First-principles data

Compound & System & Method & Remark & Result \\
\hline
low-density amorphous structure of InGaZnO4 at 5.53 grams per cubic centimetre & In atom (bonded to 6 O at 2.06 to 2.30 Å), defect-free quenched configuration #8 & r2SCAN with semicore states & such values missed their lab check, which had only other elements; a learned potential made the glass & C_Q(¹¹⁵In) -216 MHz \\
amorphous In-Ga-Zn-O (In:Ga:Zn = 4:1:1) & In atom (bonded to 5 O; 3.20 Å from the defect) at interstitial H (charge -1; as H on metal; nearest metals Zn at 1.6 Å, In at 1.8 Å, In at 3.0 Å, Ga at 3.2 Å and In at 3.2 Å) & HSE06 on r2SCAN geometries & such values missed their lab check, which had only other elements; a learned potential made the glass; usually not the lowest form at this charge; the sign means little, as η is near 1 & C_Q(¹¹⁵In) 267 MHz \\
amorphous In-Ga-Zn oxide (In:Ga:Zn = 3:1:1) & In atom (bonded to 6 O at 2.16 to 2.32 Å), defect-free, quenched sample 2 & r2SCAN with semicore states & such values missed their lab check, which had only other elements; a learned potential made the glass; the sign means little, as η is near 1 & C_Q(¹¹⁵In) 161 MHz \\
amorphous In-Zn oxide (In:Zn = 1:3) & In atom (bonded to 5 O; to 6 O without the defect; 2.66 Å from the defect) at an O vacancy (charge +2; the missing O was bonded to 2 In and 2 Zn; nearest metals In at 2.2 Å, Zn at 2.5 Å, Zn at 2.5 Å, In at 2.7 Å and In at 3.2 Å) & DFT-r2SCAN & such values missed their lab check, which had only other elements; a learned potential made the glass & C_Q(¹¹⁵In) -228 MHz; asymmetry ηQ of the quadrupole coupling tensor 0.81 \\
amorphous In-Ga-Zn-O (In:Ga:Zn = 4:2:3) & In atom (bonded to 6 O; 2.95 Å from the defect) at interstitial H (charge -1; as a hydroxyl; nearest metals Zn at 2.4 Å, In at 2.6 Å, In at 2.6 Å, In at 3.0 Å and In at 3.0 Å) & LAK on r2SCAN geometries & such values missed their lab check, which had only other elements; a learned potential made the glass; it may ionize in a larger cell; metals trap two of the electrons, and in HSE06 such forms are almost never as stable as charge +1; includes a lasting rearrangement of the glass; the sign means little, as η is near 1 & C_Q(¹¹⁵In) 64 MHz \\
amorphous In-Ga-Zn-O (In:Ga:Zn = 2:1:2) & In atom (bonded to 5 O; to 6 O without the defect; 3.15 Å from the defect) at interstitial H (charge -1; as a hydroxyl; nearest metals Zn at 2.4 Å, Zn at 2.4 Å, Zn at 2.6 Å, In at 2.9 Å and In at 3.0 Å) & LAK on r2SCAN geometries & such values missed their lab check, which had only other elements; a learned potential made the glass; it may ionize in a larger cell; metals trap two of the electrons, and in HSE06 such forms are almost never as stable as charge +1; includes a lasting rearrangement of the glass & C_Q(¹¹⁵In) 242 MHz \\
amorphous In-Ga-Zn oxide (In:Ga:Zn = 5:1:3) & In atom (bonded to 5 O; 3.59 Å from the defect) at an O vacancy holding two H (charge +2; as one H on metal and a hydroxyl; the missing O was bonded to 3 In and 1 Zn; nearest metals In at 2.1 Å, In at 2.1 Å, In at 2.6 Å, Zn at 2.7 Å and In at 3.6 Å) & DFT-r2SCAN & such values missed their lab check, which had only other elements; a learned potential made the glass; includes a lasting rearrangement of the glass & C_Q(¹¹⁵In) -165 MHz; asymmetry ηQ of the quadrupole coupling tensor 0.27 \\
amorphous In-Ga-Zn-O (In:Ga:Zn = 2:1:1) & In atom (bonded to 6 O; 3.62 Å from the defect) at an O vacancy holding one H (charge -1; as H on metal; the missing O was bonded to 2 In and 2 Zn; nearest metals Zn at 1.5 Å, In at 2.1 Å, In at 2.2 Å, Zn at 2.4 Å and In at 3.4 Å) & LAK on r2SCAN geometries & such values missed their lab check, which had only other elements; a learned potential made the glass; it may ionize in a larger cell; metals trap two of the electrons, and in HSE06 such forms are almost never as stable as charge +1 & C_Q(¹¹⁵In) 209 MHz \\
amorphous In-Ga mixed oxide with a molar In-to-Ga ratio of 3:1 & In atom (bonded to 5 O; to 6 O without the defect; 2.04 Å from the defect) at an O vacancy (charge 0; the missing O was bonded to 1 In and 2 Ga; nearest metals Ga at 1.6 Å, Ga at 1.9 Å, In at 2.0 Å, Ga at 3.2 Å and In at 3.2 Å) & HSE06 on r2SCAN geometries & such values missed their lab check, which had only other elements; a learned potential made the glass; the sign means little, as η is near 1 & C_Q(¹¹⁵In) 64 MHz \\
amorphous In-Ga-Zn-O (In:Ga:Zn = 2:2:1) & In atom (bonded to 6 O at 2.10 to 2.50 Å), defect-free quenched configuration #8 & r2SCAN with semicore states & such values missed their lab check, which had only other elements; a learned potential made the glass & C_Q(¹¹⁵In) 209 MHz \\
amorphous In-Ga-Zn-O (In:Ga:Zn = 10:1:1) & In atom (with a share of the trapped electrons; neighbours O at 2.08, 2.17, 2.19 and 2.20 Å; nearest metal In at 2.92 Å; 2.45 Å from the defect) at an O vacancy holding one H (charge -1; as H on metal; the missing O was bonded to 4 In; nearest metals In at 2.2 Å, In at 2.4 Å, In at 2.5 Å, In at 2.6 Å and In at 2.6 Å) & DFT-r2SCAN & such values missed their lab check, which had only other elements; a learned potential made the glass; it may ionize in a larger cell; metals trap two of the electrons, and in HSE06 such forms are almost never as stable as charge +1 & C_Q(¹¹⁵In) 198 MHz; asymmetry ηQ of the quadrupole coupling tensor 0.43 \\
amorphous In-Zn mixed oxide with a molar In-to-Zn ratio of 1:5 & In atom (bonded to 6 O; 3.80 Å from the defect) at an O vacancy (charge +2; the missing O was bonded to 3 In; nearest metals In at 2.1 Å, In at 2.3 Å, In at 2.9 Å, Zn at 2.9 Å and Zn at 3.1 Å) & HSE06 on r2SCAN geometries & such values missed their lab check, which had only other elements; a learned potential made the glass; includes a lasting rearrangement of the glass & C_Q(¹¹⁵In) -145 MHz \\